Simulation summary

We ran PBEsol on Zn2GeO4 [Cmc21] and found that its mean electronic dielectric constant ε$_{∞}$ is 4.952 and its direction-averaged n(0) is 2.225. In the lab, Zn2GeO4 (R-3) shows a refractive index of 1.769 (at 589 nm, middle principal value).
We ran PBEsol on SrGeS$_{2}$ [Pm, monoclinic] (remark: doubtful) and found that its mean electronic dielectric constant ε$_{∞}$ is 10.10 and its direction-averaged n(0) is 3.179.
When BaHCl2 [P2/m] is calculated with N12, the mean electronic dielectric constant ε$_{∞}$ is 2.915 and the direction-averaged n(0) is 1.707.
When SrTiO$_{3}$ [R-3c, rhombohedral] is calculated with HLE16, the mean electronic dielectric constant ε$_{∞}$ is 6.316, the direction-averaged n(0) is 2.513 and the Δn (n$_{e}$ − n$_{o}$) is -0.002. In experiments on SrTiO3 (Pm-3m), the electronic permittivity is 6.1 (from refractive index squared) and the refractive index is 2.409 (single crystal, at 589 nm). In experiments on SrTiO3 (phase not stated), the size of the birefringence is 0.001 (single crystal, 99% 18O-substituted, ferroelectric, approximate low-temperature maximum, zero field, rotating analyzer).
When Mg$_{2}$Zn$_{3}$O$_{5}$ [R3m, rhombohedral] is calculated with PBEsol (remark: doubtful), the mean electronic dielectric constant ε$_{∞}$ is 4.144 and the direction-averaged n(0) is 2.036.
When PbSn$_{2}$ZnS$_{4}$ [Cm, monoclinic] is calculated with PBEsol (remark: doubtful), the mean electronic dielectric constant ε$_{∞}$ is 12.59 and the direction-averaged n(0) is 3.548.
When cubic perovskite KTaO$_{3}$ ([001], [110] shear strain component = +1.8%) is calculated with r²SCAN, the mean electronic dielectric constant ε$_{∞}$ is 4.911 and the direction-averaged n(0) is 2.216. In the lab, unstrained KTaO3 (Pm-3m) shows an electronic permittivity of 4.592. In the lab, unstrained KTaO3 (cubic, Pm-3m) shows a refractive index of 2.24 (single crystal, at 623 nm).
When Li$_{3}$Zr$_{3}$Pd$_{2}$PtGa$_{3}$ [Imm2, orthorhombic] is calculated with r²SCAN (remark: doubtful), the mean electronic dielectric constant ε$_{∞}$ is 18.29 and the direction-averaged n(0) is 4.277.
We ran r²SCAN on Li$_{2}$PtO$_{3}$ [C2/m, monoclinic] and found that its mean electronic dielectric constant ε$_{∞}$ is 5.042 and its direction-averaged n(0) is 2.245.
When Sr$_{2}$SnO$_{4}$ [Cmce, orthorhombic] is calculated with r²SCAN, the mean electronic dielectric constant ε$_{∞}$ is 3.637 and the direction-averaged n(0) is 1.907.
We ran r²SCAN on SrBrI [P4/nmm, tetragonal] and found that its mean electronic dielectric constant ε$_{∞}$ is 3.751, its direction-averaged n(0) is 1.937 and its Δn (n$_{e}$ − n$_{o}$) is 0.007.
When scheelite YNbO$_{4}$ is calculated with r²SCAN, the mean electronic dielectric constant ε$_{∞}$ is 4.421, the direction-averaged n(0) is 2.103 and the Δn (n$_{e}$ − n$_{o}$) is -0.065.